DFT results

- orthorhombic indium orthovanadate, substitutional gallium on the vanadium site, site fraction 1/6: r2SCAN+D3(BJ)-ATM (remark: doubtful: it includes the strain energy of another functional's geometry) substitutional energy 6.68 eV
- Zn3SSeTe (Imm2): PET-OMat-S (machine-learned potential) lowest zone-center optical phonon frequency (negative if imaginary) 54.02 cm⁻¹
- strontium chloride SrCl<sub>4</sub> (#2), substitutional tellurium on the chlorine site (site 3 of 4), site fraction 1/24: r2SCAN M<sub>tot</sub> per cell 1 Bohr magnetons, maximum site-projected spin moment 0.477 Bohr magnetons
- V<sub>5</sub>GaAl<sub>2</sub> intermetallic, (100) thin film, ~9 Å thick ({110} of the parent tetragonal lattice), outermost Al replaced by In: HSE06 E<sub>vac</sub> − E<sub>F</sub> 4.46 eV